DFT results

RaCd₂As₂ in I4/mmm, tetragonal / HSEsol / formation energy from the elements -0.67 eV per atom
Tl₄MoO₅ in P2₁, monoclinic / r2SCAN / formation energy from the elements -1.32 eV per atom
AuSnF8 in C2/m / PBE / formation energy from the elements -1.57 eV per atom
perovskite PrCoO₃ in Pnma, orthorhombic / PBE / formation energy from the elements -2.14 eV per atom
AgMo₃O₆(PO₄)₂ in P2₁/m, monoclinic / r2SCAN+U / formation energy from the elements -2.01 eV per atom
Ba₂CuO₂F₂ in I4/mmm, tetragonal / r2SCAN / formation energy from the elements -2.78 eV per atom
Li₁₀CuO₄(O₂)₂ in P4̄, tetragonal / r2SCAN / formation energy from the elements -1.51 eV per atom
KP₂O₅F in P1, triclinic / r2SCAN / formation energy from the elements -2.40 eV per atom
Y₃UOs₄ in Im3̄m, cubic / r2SCAN / formation energy from the elements -0.12 eV per atom
Ni₂CoTe₂ in C2, monoclinic / r2SCAN / formation energy from the elements -0.05 eV per atom
SrHo₅IO₁₂ in P1, triclinic / PBE / formation energy from the elements -2.79 eV per atom
Li₃Mn₂NiP₃ in P4/nmm, tetragonal / r2SCAN / formation energy from the elements -0.71 eV per atom
perovskite YTiO₃ / r2SCAN / formation energy from the elements -3.53 eV per atom
LiLu₂TaO₆ in R3, rhombohedral / r2SCANh / formation energy from the elements -3.36 eV per atom
defect stannite ZnIn2Se4 in I-42m / r2SCAN / formation energy from the elements -0.76 eV per atom
NaRuO₂F₂ in I4₁md, tetragonal / r2SCAN / formation energy from the elements -1.85 eV per atom